Computed values

* potassium titanium niobium oxide KTiNbO5 in Pnma: r²SCAN+rVV10 theoretical density 3.90 g/cc, decomposition energy (negative if stable) 20 meV/atom, cohesive energy 6.37 eV atom⁻¹
* cesium trichlorovanadate(II) in P63/mmc, transition: Néel: r²SCAN+rVV10 fit to orders Weiss temperature θ from a fit to spin-configuration energies -778 K, spin-wave bandwidth from exchange constants fitted to magnetic orderings 113 meV, magnon velocity from energy mapping 50.4 km s⁻¹
* sodium fluoride in P63/mmc: hybrid DFT (HSE06) formation energy -2.8 eV atom⁻¹ [lab value: NaF (Fm-3m): formation enthalpy -571 kJ/mol (298 K)]
* iron fluoride Fe2F5 in C2/c: r²SCAN+U calculated bandgap energy 1.5 eV
* Zr2Br3Cl in P-6m2: r²SCAN+rVV10 formation energy -1.6 eV atom⁻¹
* Al(SeO3)Br·6H2O in R3: hybrid DFT (HSE06) calculated bandgap energy 6.8 eV
* SrNiGe in Pnma: DFT (r2SCAN) formation energy -0.6 eV atom⁻¹
* thallium silver selenide TlAg5Se3 in P4/mbm: r²SCAN+rVV10 calculated bandgap energy 0.0 eV